monoclinic Sn₃GeO₅ (P2₁), temperature: 300, carriers: holes, doping: 19
functional: DFT-r2SCAN
AMSET peak σS² along the most favorable axis divided by σS² along the least favorable axis at equal p-type doping and 300 K: 2.5
figure of merit zT at 300 K and optimal hole doping, using an assumed value of κl: 0.11
deformation potential E_def of the valence band: 2.4 eV
ε∞ used in AMSET: 5.5
ε_static as supplied to AMSET: 26.6